DFT results

- YInGa2O6 (P-3m1): GGA-PBEsol hole mass (harmonic mean over directions) 1.957 m_e
- Ca2ZrHfO6 (Fm-3m), in the Sr2ZrHfO6 lattice: mBJ (remark: doubtful) hole mass (harmonic mean over directions) 1.562 m_e